First-principles data

Q: What does rVV10 give for MnBr2 (manganese bromide) (C2/m, monoclinic)?
A: The calculated density is 4.432 g/cm^3, the average nearest-neighbor distance ⟨dNN⟩ is 2.702 Å, the cell length a is 6.699 Å, the b is 3.866 Å, the unit-cell edge length c is 6.607 Å and the lattice parameter β (conventional cell) is 109.9 degrees.
As measured, MnBr2 (hexagonal, P-3m1) has a density of 4.38 g/cm³.

Q: What does PBE+D3(BJ) give for ordered W0.5Mo0.5SSe (R3m, rhombohedral) (at p = 2 GPa) (remark: without LO-TO splitting)?
A: The highest Γ-point phonon frequency is 446 cm-1.

Q: What does SevenNet-l3i5 (machine-learned potential) give for Ti2PbSnO6 (R-3, rhombohedral)?
A: The VRH shear modulus G is 30.80 GPa, the VRH-averaged elastic modulus E is 81.75 GPa, the second-order elastic constant C11 is 157.7 GPa, the second-order elastic constant C12 is 71.11 GPa, the second-order elastic constant C13 is 36.52 GPa and the second-order elastic constant C33 is 120.8 GPa.

Task: estimate the PBE result for ordered Ga0.5Al0.5As0.25P0.75 (Fmm2, orthorhombic) (remark: doubtful).
Answer: effective mass of electrons 0.37 m0

Task: estimate the LDA result for a two-dimensional crystal of ZrS2 (zirconium disulfide).
Answer: electron affinity χ 5.5 eV

Task: estimate the PBE+D3(BJ) result for SrH4O3 (Pmc21) (+0.8% biaxial strain in the (100) plane).
Answer: calculated direct band gap 4.480 eV

Task: estimate the PBEsol result for Ti2C (dititanium carbide) (Fd-3m, cubic) ((110) biaxial strain, ε∥ = +1.6%, ε⊥ = 0).
Answer: average nearest-neighbor distance ⟨dNN⟩ 2.100 Å, shortest C nearest-neighbour distance 2.096 Å and distance from C to its farthest first-shell neighbor 2.108 Å

Task: estimate the rSCAN result for InGaAl2O6 (R3) (at 5 GPa) (remark: doubtful).
Answer: hole eff. mass (directional harmonic avg.) 1.823 m0

Task: estimate the r2SCAN result for SnGeSi2O8 (P3) (at 4 GPa).
Answer: atomic volume 17 A^3/atom

Task: estimate the PBEsol result for ordered YTa0.5Nb0.5O4 (P-4m2, tetragonal) (under biaxial strain of -1% in the (100) plane).
Answer: atomic volume 14 A^3/atom

Task: estimate the PET-OMAD-S (machine-learned potential) result for YScPb (I4/mmm).
Answer: atomic volume 26 A^3/atom

Q: What does LDA give for ZrVSe2Te2 (Pm, monoclinic) (+4.5% [010]/[001] shear strain)?
A: The density of states N(E) averaged over approximately EF ± 0.2 eV is 0.578 states/eV per atom, the degree of spin polarisation around EF is 57.88 % and the highest spin moment of any atom is 1.542 μ_B.